First-principles data

vdW-DF-C09 gives WIn2BiO8 (Cmmm) a mean density of states in a window of roughly ±0.4 eV centred on EF of 0.135 states/eV per atom. DFT-HSE06 predicts that PdTeSe (P21/c) (+1.6% uniaxial strain along [010]) has a mean density of states in a window of roughly ±0.4 eV centred on EF of 0.431 states/eV per atom. DFT-PBEsol gives ordered Cd0.5Hg0.5O (#123) a mean density of states in a window of roughly ±0.4 eV centred on EF of 0.190 states/eV per atom, a largest normal-mode wavenumber at the simulation cell's Brillouin-zone center of 351.6 cm⁻¹ and an alloy formation enthalpy from the Fm-3m parent compounds CdO and HgO of 5.872 meV/atom. BEEF-vdW predicts that VS2 (P42/mnm) has a mean density of states in a window of roughly ±0.4 eV centred on EF of 0.867 states/eV per atom. HISS gives SrCaY2Au4Zn4 (C2/m) (-1.2% biaxial strain in the (001) plane) (remark: doubtful: the average over energy may be far from the value at the Fermi level itself, and can even change the other way) a mean density of states in a window of roughly ±0.4 eV centred on EF of 0.497 states/eV per atom. WC predicts that PtCu3 (Pm-3m) has a mean density of states in a window of roughly ±0.4 eV centred on EF of 0.487 states/eV per atom. DFT-r2SCAN gives Ge3P4 (#227) a mean density of states in a window of roughly ±0.4 eV centred on EF of 0.456 states/eV per atom. DFT-HSE06 gives Zr2VMo (#166) a mean density of states in a window of roughly ±0.4 eV centred on EF of 0.870 states/eV per atom and a largest atomic spin magnetic moment of 2.681 μB. HSE12s predicts that WBiO4 (#30) has a mean density of states in a window of roughly ±0.4 eV centred on EF of 0.223 states/eV per atom. DFT-HSE06 gives CaMg (Cmmm) a mean density of states in a window of roughly ±0.4 eV centred on EF of 0.675 states/eV per atom. DFT-r2SCAN gives TaRuVN3 (#143) a mean density of states in a window of roughly ±0.4 eV centred on EF of 0.529 states/eV per atom. WC predicts that Nb3V3Al2 (#107) has a mean density of states in a window of roughly ±0.4 eV centred on EF of 0.832 states/eV per atom. DFT-PBEsol predicts that HfZr2Pt3Ni3Zn3 (Imm2) has a mean density of states in a window of roughly ±0.4 eV centred on EF of 0.632 states/eV per atom and a largest normal-mode wavenumber at the simulation cell's Brillouin-zone center of 215.7 cm⁻¹. r2SCAN-L predicts that Ti2Ni3 (#12) has a mean density of states in a window of roughly ±0.4 eV centred on EF of 0.877 states/eV per atom. DFT-PBEsol gives IrPtAg2Cu6 (Pm) a mean density of states in a window of roughly ±0.4 eV centred on EF of 0.432 states/eV per atom, a Hill-averaged shear modulus GH of 68.11 GPa, a Young's modulus (Voigt–Reuss–Hill average) of 181.7 GPa, a largest normal-mode wavenumber at the simulation cell's Brillouin-zone center of 256.6 cm⁻¹, a Hill-averaged Poisson ratio of 0.334 and an isotropic aggregate VP of 4.702 km s⁻¹. vdW-DF-C09 predicts that NbVAu2 (#123) has a mean density of states in a window of roughly ±0.4 eV centred on EF of 1.034 states/eV per atom and a largest normal-mode wavenumber at the simulation cell's Brillouin-zone center of 224.8 cm⁻¹.